DFT results

Al(CH3CH(CH3)O)I2 adsorbate on a γ-TiAl(110) slab with a terminating Al layer by rev-vdW-DF2 (remark: some starts fell apart, so it may be short-lived) => intra-adsorbate C–O bond length 1.47 Å, max. Al-I bond length (adsorbate) 2.72 Å